DFT-HSE06 run on Mg₂SrAs₂ in I4/mmm finished: calculated density = 3.907 g/cm^3, average nearest-neighbor distance ⟨d_NN⟩ = 2.824 Å, a-axis length = 4.243 Å, c lattice constant = 13.51 Å, mean bond length between the Mg site and its 4 nearest neighbours = 2.659 Å
DFT-r2SCAN run on Sn₂PbSe₃ in C2/m finished: calculated density = 6.751 g/cm^3, average nearest-neighbor distance ⟨d_NN⟩ = 3.007 Å, average distance d_avg from Se to the 6 nearest atoms = 3.035 Å
DFT-HSE06 run on In₃BP₄ in Amm2 finished: calculated density = 4.566 g/cm^3, average nearest-neighbor distance ⟨d_NN⟩ = 2.270 Å, a-axis length = 3.928 Å, b lattice parameter = 7.871 Å, c lattice constant = 11.27 Å, mean bond length between the In site and its 4 nearest neighbours = 2.519 Å
DFT-r2SCAN run on PdSn2 in Fm-3m, -1.5% uniaxial strain along [001] finished: calculated density = 8.423 g/cm^3, average nearest-neighbor distance ⟨d_NN⟩ = 2.803 Å, shortest Sn nearest-neighbour distance = 2.803 Å, largest Sn–ligand distance in the first coordination shell = 2.803 Å, mean lateral strain ε_lat = 0.626 %
DFT-r2SCAN run on Al₄S₂TeSe₃ in P1 finished: calculated density = 3.461 g/cm^3, average nearest-neighbor distance ⟨d_NN⟩ = 2.305 Å, a-axis length = 6.688 Å, b lattice parameter = 6.784 Å, c lattice constant = 6.909 Å, average distance d_avg from Se to the 3 nearest atoms = 2.444 Å
DFT-r2SCAN run on HfCa₆Se₈ in Fm3̄m finished: calculated density = 4.279 g/cm^3, average nearest-neighbor distance ⟨d_NN⟩ = 2.836 Å, a-axis length = 11.77 Å, average distance d_avg from Se to the 5 nearest atoms = 2.914 Å
DFT-r2SCAN run on CuPt₃Ti₄ in Pmmm finished: calculated density = 11.66 g/cm^3, average nearest-neighbor distance ⟨d_NN⟩ = 2.736 Å, a-axis length = 3.850 Å, b lattice parameter = 3.947 Å, c lattice constant = 7.876 Å, mean bond length between the Pt site and its 8 nearest neighbours = 2.749 Å
DFT-r2SCAN run on WZrBaO₆ in P312 finished: calculated density = 5.896 g/cm^3, average nearest-neighbor distance ⟨d_NN⟩ = 2.032 Å, a-axis length = 5.415 Å, c lattice constant = 5.639 Å, mean bond length between the Zr site and its 6 nearest neighbours = 2.089 Å
DFT-r2SCAN run on IrBi₂ in Fm3̄m finished: calculated density = 13.48 g/cm^3, average nearest-neighbor distance ⟨d_NN⟩ = 2.901 Å, a-axis length = 6.700 Å, mean bond length between the Ir site and its 8 nearest neighbours = 2.901 Å
r2SCAN+rVV10 run on cadmium diphosphide in P3̄m1 finished: calculated density = 4.454 g/cm^3, average nearest-neighbor distance ⟨d_NN⟩ = 2.548 Å, a-axis length = 3.190 Å, c lattice constant = 7.378 Å, mean bond length between the Cd site and its 12 nearest neighbours = 3.382 Å; vs measured: CdP2 (α, Pna21): density 4.19 g/cm³ (single crystal, directly measured density)
DFT-r2SCAN run on Ti6AgIn in Pm-3 finished: calculated density = 6.117 g/cm^3, average nearest-neighbor distance ⟨d_NN⟩ = 2.627 Å, a-axis length = 5.173 Å, average distance d_avg from Ti to the 14 nearest atoms = 3.006 Å
DFT-r2SCAN run on RuHfY₄ in P4/mmm finished: calculated density = 6.428 g/cm^3, average nearest-neighbor distance ⟨d_NN⟩ = 3.113 Å, a-axis length = 3.386 Å, c lattice constant = 14.31 Å, Y-site bond distance averaged over the first neighbor shell = 3.493 Å
DFT-r2SCAN run on Hg₂Cd₂S₃Te in Pm finished: calculated density = 6.321 g/cm^3, average nearest-neighbor distance ⟨d_NN⟩ = 2.590 Å, a-axis length = 7.004 Å, b lattice parameter = 4.298 Å, c lattice constant = 7.415 Å, lattice angle β of the conventional cell = 90.11 deg
DFT-r2SCAN run on Ga₂PN in P4/mmm finished: calculated density = 5.747 g/cm^3, average nearest-neighbor distance ⟨d_NN⟩ = 2.365 Å, average distance d_avg from N to the 6 nearest atoms = 2.371 Å, average distance d_avg from P to the 6 nearest atoms = 2.371 Å
DFT-r2SCAN run on Ni₂Ir₂WMo₃ in Fmm2 finished: calculated density = 14.49 g/cm^3, average nearest-neighbor distance ⟨d_NN⟩ = 2.623 Å, a-axis length = 5.421 Å, b lattice parameter = 7.750 Å, c lattice constant = 10.62 Å, average distance d_avg from Mo to the 12 nearest atoms = 2.702 Å
DFT-r2SCAN run on InGaAl3As5 in Imm2 finished: calculated density = 4.450 g/cm^3, average nearest-neighbor distance ⟨d_NN⟩ = 2.478 Å, a-axis length = 4.072 Å, b lattice parameter = 4.072 Å, c lattice constant = 28.81 Å, mean bond length between the As site and its 4 nearest neighbours = 2.495 Å
DFT-r2SCAN run on Mo3Ru in P2/m finished: calculated density = 10.66 g/cm^3, average nearest-neighbor distance ⟨d_NN⟩ = 2.665 Å, a-axis length = 2.729 Å, b lattice parameter = 4.364 Å, c lattice constant = 5.174 Å, lattice angle β of the conventional cell = 100.5 deg
DFT-r2SCAN run on InAlCdSeTe₃ in P1 finished: calculated density = 5.186 g/cm^3, average nearest-neighbor distance ⟨d_NN⟩ = 2.581 Å, a-axis length = 6.130 Å, b lattice parameter = 6.164 Å, c lattice constant = 7.415 Å, average distance d_avg from Al to the 4 nearest atoms = 2.580 Å
DFT-r2SCAN run on GaZn₂CuBa in Imm2 finished: calculated density = 6.275 g/cm^3, average nearest-neighbor distance ⟨d_NN⟩ = 2.703 Å, a-axis length = 4.528 Å, b lattice parameter = 4.532 Å, c lattice constant = 10.35 Å, mean bond length between the Cu site and its 4 nearest neighbours = 2.550 Å
DFT-r2SCAN run on W₂Nb₃ in R3̄m finished: calculated density = 12.59 g/cm^3, average nearest-neighbor distance ⟨d_NN⟩ = 2.771 Å, a-axis length = 4.545 Å, c lattice constant = 14.30 Å, mean bond length between the Nb site and its 14 nearest neighbours = 2.995 Å
DFT-r2SCAN run on IrBiTe in Pca21 finished: calculated density = 12.40 g/cm^3, average nearest-neighbor distance ⟨d_NN⟩ = 2.701 Å, a-axis length = 6.569 Å, b lattice parameter = 6.566 Å, c lattice constant = 6.568 Å, mean bond length between the Bi site and its 4 nearest neighbours = 2.796 Å; vs measured: IrBiTe (pyrite-type derivative): density 12.79 g/cm³ (298 K, X-ray density)
DFT-r2SCAN run on RbSbTe₂ in R3m finished: calculated density = 5.074 g/cm^3, average nearest-neighbor distance ⟨d_NN⟩ = 3.249 Å, a-axis length = 4.500 Å, c lattice constant = 25.88 Å, mean bond length between the Rb site and its 6 nearest neighbours = 3.680 Å
DFT-r2SCAN run on BaBr3 in P-1 finished: calculated density = 3.858 g/cm^3, average nearest-neighbor distance ⟨d_NN⟩ = 2.946 Å, a-axis length = 6.124 Å, b lattice parameter = 6.573 Å, c lattice constant = 9.106 Å, mean bond length between the Ba site and its 7 nearest neighbours = 3.327 Å
DFT-r2SCAN run on In₆Cd₃SrO₁₂Te in R3m finished: calculated density = 4.966 g/cm^3, average nearest-neighbor distance ⟨d_NN⟩ = 2.112 Å, a-axis length = 13.91 Å, c lattice constant = 8.586 Å, average distance d_avg from Sr to the 3 nearest atoms = 2.358 Å, average distance d_avg from Cd to the 3 nearest atoms = 2.201 Å